First-principles data

the reaction CH2CH(C)O* → CHCH(C)O* + H* on Mo(111) | rev-vdW-DF2 | breaking C-H bond distance at the TS 1.58 Å | imaginary frequency of the transition state (magnitude, rigid slab) 968 cm⁻¹ | Bader charge on the adsorbate in the transition state (net) -2.27 e | zero-point vibrational energy correction to the forward reaction barrier -0.12 eV
dissociation of adsorbed CCHCH<sub>2</sub>CHCCH<sub>2</sub>CH<sub>2</sub>CHO into adsorbed CCHCH<sub>2</sub>CCCH<sub>2</sub>CH<sub>2</sub>CHO and H on Ru(0001) | rev-vdW-DF2 | breaking C-H bond distance at the TS 1.44 Å | imaginary frequency of the transition state (magnitude, rigid slab) 661 cm⁻¹ | Bader charge on the adsorbate in the transition state (net) -1.43 e | zero-point vibrational energy correction to the forward reaction barrier -0.07 eV
the reaction Ti(C2H5)F3* → Ti(C2H4)F3* + H* on Al-terminated γ-TiAl(110) | rev-vdW-DF2 (remark: the barrier may be too low, as DFT didn't follow the whole path) | breaking C-H bond distance at the TS 1.56 Å | imaginary frequency of the transition state (magnitude, rigid slab) 543 cm⁻¹ | zero-point vibrational energy correction to the forward reaction barrier -0.12 eV
the reaction C2H4* → CH2CH* + H* on Ir(111) | rev-vdW-DF2 | breaking C-H bond distance at the TS 1.48 Å | imaginary frequency of the transition state (magnitude, rigid slab) 682 cm⁻¹ | Bader charge on the adsorbate in the transition state (net) -0.15 e | zero-point vibrational energy correction to the forward reaction barrier -0.14 eV
CH<sub>3</sub>OH* → CH<sub>2</sub>OH* + H* on Al/Ir-terminated IrAl(110) | rev-vdW-DF2 | breaking C-H bond distance at the TS 1.43 Å | imaginary frequency of the transition state (magnitude, rigid slab) 785 cm⁻¹ | Bader charge on the adsorbate in the transition state (net) -0.16 e | zero-point vibrational energy correction to the forward reaction barrier -0.14 eV
dissociation of adsorbed N(CH<sub>3</sub>)<sub>2</sub> into adsorbed CH<sub>3</sub>NCH<sub>2</sub> and H on Cu(111) | rev-vdW-DF2 | breaking C-H bond distance at the TS 1.56 Å | imaginary frequency of the transition state (magnitude, rigid slab) 988 cm⁻¹ | Bader charge on the adsorbate in the transition state (net) -0.35 e | zero-point vibrational energy correction to the forward reaction barrier -0.18 eV
dissociation of adsorbed Rh(CH<sub>2</sub>CHCH<sub>2</sub>)<sub>2</sub> into adsorbed Rh(CH<sub>2</sub>CHCH<sub>2</sub>)(CH<sub>2</sub>CHCH) and H on Rh(111) | rev-vdW-DF2 | breaking C-H bond distance at the TS 1.39 Å | imaginary frequency of the transition state (magnitude, rigid slab) 587 cm⁻¹ | Bader charge on the adsorbate in the transition state (net) -0.08 e | zero-point vibrational energy correction to the forward reaction barrier -0.12 eV
the reaction CH3CHCHC* → CH2CHCHC* + H* on Al/Ni-terminated NiAl(110) | rev-vdW-DF2 | breaking C-H bond distance at the TS 1.63 Å | imaginary frequency of the transition state (magnitude, rigid slab) 731 cm⁻¹ | Bader charge on the adsorbate in the transition state (net) -1.52 e | zero-point vibrational energy correction to the forward reaction barrier -0.19 eV
CH<sub>3</sub>C(CH<sub>2</sub>)C(CH<sub>2</sub>)CH<sub>2</sub>* → CH<sub>2</sub>C(CH<sub>2</sub>)C(CH<sub>2</sub>)CH<sub>2</sub>* + H* on the Al-terminated RuAl(100) surface | rev-vdW-DF2 (remark: the barrier may be too low, as DFT didn't follow the whole path) | breaking C-H bond distance at the TS 1.85 Å | imaginary frequency of the transition state (magnitude, rigid slab) 375 cm⁻¹ | Bader charge on the adsorbate in the transition state (net) -2.32 e | zero-point vibrational energy correction to the forward reaction barrier -0.14 eV
dissociation of adsorbed CH<sub>3</sub>CH<sub>2</sub>C(O)CHCHCHCH into adsorbed CH<sub>3</sub>CHC(O)CHCHCHCH and H on Ni(111) | rev-vdW-DF2 | breaking C-H bond distance at the TS 1.50 Å | imaginary frequency of the transition state (magnitude, rigid slab) 770 cm⁻¹ | Bader charge on the adsorbate in the transition state (net) -0.99 e | zero-point vibrational energy correction to the forward reaction barrier -0.15 eV